crystal & space group & system & functional & remark & result \\
\hline
lone iridium adatom at an A step on Ir(111) whose edge has nickel in every second site & - & - & transition-state theory on RPBE with PBEsol's prefactor & the same calculation in r2SCAN+rVV10 missed its lab check on barriers; the adatom is metastable, as it's lower once it enters or rearranges the surface; the added element's arrangement is assumed; the prefactor is assumed, and may be tenfold off & interlayer mass-transport rate per path, exchange mechanism, downward, at 25 °C 2.9e+08 s⁻¹; interlayer mass-transport rate per path, exchange mechanism, downward, at 100 °C 1.9e+09 s⁻¹; interlayer mass-transport rate per path, exchange mechanism, downward, at 250 °C 1.6e+10 s⁻¹; interlayer mass-transport rate per path, exchange mechanism, downward, at 400 °C 5.1e+10 s⁻¹ \\
AlN(0001), with NH2 on three in four of the top Al atoms and NH3 on the rest & - & reaction Mo(PhEt)2 → Mo(PhEt)* + PhEt (Mo(PhEt)2 = bis(ethylbenzene)molybdenum), 1.00 nm² cell, gas at 10 Pa & transition-state theory on r²SCAN+rVV10 & this method missed its lab check on sticking probabilities; a lower path may exist; a structure isn't fully relaxed; from a constrained structure, not a true saddle; the polar slab has an unscreened field; with estimated vibrations & log10 of the net turnover frequency in s⁻¹ at 150 °C, neglecting competing reactions -10.6; log10 of the net turnover frequency in s⁻¹ at 250 °C, neglecting competing reactions -9.2; log10 of the net turnover frequency in s⁻¹ at 350 °C, neglecting competing reactions -8.1; log10 of the net turnover frequency in s⁻¹ at 450 °C, neglecting competing reactions -7.4 \\
gas-phase reaction VO(OiPr)3 → VO(OH)(OiPr)2 + propene & - & - & PBE0-D3(BJ) & not checked against measurements & Δ‡H at 298 K (one step) 233.5 kJ/mol; Δ‡S (one step, 298 K, 1 bar) 23 J/(mol K) \\
surface reaction CH$_3$C(N)NC(CH$_2$)CH$_2$O_ads → CH$_3$C(N)NC(CH$_2$)CH$_2$_ads + O_ads on single-crystal Cu(111) & - & - & harmonic transition-state theory on rev-vdW-DF2 & this method missed its lab check on barriers & log10 of the forward rate coefficient in s⁻¹ at 200 °C 2.9; log10 of the forward rate coefficient in s⁻¹ at 300 °C 4.6; log10 of the forward rate coefficient in s⁻¹ at 400 °C 5.8; base-10 logarithm of the per-site reverse rate constant in s⁻¹ at 300 °C and unit coverages 6.6 \\
surface reaction Mo(NH$_2$)I$_2$(ads) + H(ads) → Mo(NH$_2$)I(ads) + HI(ads) on Mo/N-terminated β-Mo$_2$N(001) & - & - & r²SCAN+rVV10//rev-vdW-DF2 & this method puts whole depositions too far uphill; the program warned about an electronic state & energy of reaction with all species adsorbed separately 2.11 eV \\
the aqueous cleavage of the Ge-Sn bond of GeH3-SnH3 (a cluster model of GeSn) by HF & - & 3 further explicit waters, etchant at 1 mol/L, direct path with no adduct & DLPNO-CCSD(T)/CBS//B3LYP-D4 plus ωB97M-V/SMD solvation & this method missed its lab check & Gibbs energy change ΔG for forming the prereaction complex from the separated reactants at 25 °C 31.9 kJ/mol; Gibbs energy of the first transition state relative to the separated reactants (Ge-F forms, Ge-Sn breaks and 2 H transfers, 25 °C) 153.6 kJ/mol; intermediate free energy referenced to the free reactants (bond broken, entering group bonded to the centre, 25 °C) 154.4 kJ/mol; Gibbs energy ΔG at 25 °C of transition state 2 (2 hydrogen transfers) referenced to infinitely separated reactants 158.9 kJ/mol; ΔG(separated reactants → product complex) at 25 °C 54.8 kJ/mol \\
pristine W(110) & - & reaction HfCpCl3 → C5H4Cl3Hf* + H* (by C-H scission; HfCpCl3 = trichloro(cyclopentadienyl)hafnium), 1.13 nm² surface unit cell & r²SCAN+rVV10 & this method missed its lab check on barriers; a lower path may exist & transition-state energy relative to the separated reactants -2.90 eV \\
Co & P63/mmc & cleavage through a sheet of Ni on Co sites in the (0001) plane, 4.78 Ni per nm² or 1 per 4 primitive cells of the plane, neutral cell, cut between atomic planes 1.98 Å apart & r²SCAN+rVV10 on rescaled PBEsol geometries & not checked against measurements & ideal work of separation to form two relaxed surfaces 5.08 J/m2 \\
gas-phase reaction Ti(CH3)2Cp2 → TiCp2 + C2H6 & - & - & optB88-vdW//PBE0-D3(BJ) & not checked against measurements & reaction enthalpy at 298 K 59.9 kJ/mol \\
BeO (beryllium monoxide) & P6$_3$mc & (0001) intrinsic stacking fault with ...ABABCACA... stacking, 3% compressive strain normal to the plane, including the work done against the constant normal stress, periodic repeat of 51 Å & HSE06 on r²SCAN geometries & not checked against measurements & calculated bandgap narrowing 0.405 eV; VBM shift relative to the perfect crystal 0.040 eV; conduction-band-edge shift with respect to the defect-free crystal, ΔE$_{CBM}$ -0.365 eV; calculated energy gap E$_g$ of the pristine crystal (no fault) 9.788 eV \\
nitrogen substituting for oxygen in amorphous indium gallium zinc oxide (In:Ga:Zn = 4:1:1) & - & O site coordinated by one Ga (1.98 Å), one Zn (2.05 Å) and two In (2.11, 2.21 Å) in the pristine host & HSE06 (relaxed in HSE06) & a learned potential made the glass; not checked against measurements, and a related check on crystals missed; one site in one model; may include the glass's own relaxation; includes a lasting rearrangement of the glass & (+1/0) defect level below the bottom of the conduction band 0.08 eV; (+1/-1) defect level above the top of the valence band 1.79 eV; (+1/0) defect level above the top of the valence band 2.27 eV \\
the gas-phase dissociative ionization e⁻ + Mg(OAc) → Mg⁺ + OAc + 2 e⁻ & - & - & r²SCAN-D4//ωB97X-D3(BJ) & not checked against measurements & thermochemical reaction threshold ΔE(0 K) 10.95 eV \\
hafnium indium carbide MAX phase & - & r²SCAN geometry & r²SCAN + Boltzmann transport with a constant relaxation time & this method missed its lab check on Hall coefficients for a constant mean free path; the mean Hall coefficient's sign depends on the scattering that is assumed; so anisotropic that a polycrystal's value can lie far from the mean & normal Hall coefficient at 295 K (low field along a, negative for n-type conduction) -4.88 ×10⁻¹⁰ m³/C; R$_H$ (ordinary, B → 0, B ∥ c, T = 295 K, negative if electron-like) 1.80 ×10⁻¹⁰ m³/C; orientation-averaged normal Hall coefficient at 295 K (low field, negative for n-type conduction) -2.65 ×10⁻¹⁰ m³/C \\
gaseous GeCl3(OMe) & - & name: trichloro(methoxy)germane & binary-encounter-Bethe (BEB) theory on Hartree-Fock orbitals with an ωB97M-V threshold & not checked against measurements & rate coefficient for ionization by electron impact (Maxwell–Boltzmann distribution, k_BT_e = 2 eV) 1.7e-16 m³/s; rate coefficient for ionization by electron impact (Maxwell–Boltzmann distribution, k_BT_e = 3 eV) 1.9e-15 m³/s; rate coefficient for ionization by electron impact (Maxwell–Boltzmann distribution, k_BT_e = 5 eV) 1.6e-14 m³/s; rate coefficient for ionization by electron impact (Maxwell–Boltzmann distribution, k_BT_e = 10 eV) 9.5e-14 m³/s \\
zinc-blende GeSi & F-43m & Cu on Ge's site, ordered model, charge -1, no free-carrier scattering, 1e20 defects/cm³, 300 K, relaxation-time approximation & HSE06 (partly with r²SCAN force constants) + T-matrix and Boltzmann transport & the same calculation in r2SCAN missed its lab check on dopants that give free carriers; rough, as its electronic state depends on the k-points; the real, disordered material conducts heat much less well; the force constants are rough & vibrational frequency below which modes carry 50% of the phonon heat flux 2.7 THz; phonon mean free path at 50% cumulative thermal conductivity 83 nm \\
gas-phase dissociation SiBr(OMe)3 → SiBr(OMe)2 + OCH3 & - & - & PBE0-D3(BJ)//ωB97X-D3(BJ) & not checked against measurements & bond cleavage energy at 0 K 4.87 eV \\